First-principles data

Formula; Space group; Case; Theory; Remark; Result
Ta2WMo3 (010) surface; Amm2; 6.9 Å slab; r2SCAN; doubtful; average DOS within approximately ±0.2 eV of the Fermi level 0.899 states/eV per atom
MnAu4; I4/m; (110) surface, 4.6 Å film; LDA; -; "average DOS within approximately ±0.2 eV of the Fermi level 0.323 states/eV per atom; spin polarisation near the Fermi level -12.18 %; max. atomic spin moment ms 3.851 Bohr magnetons"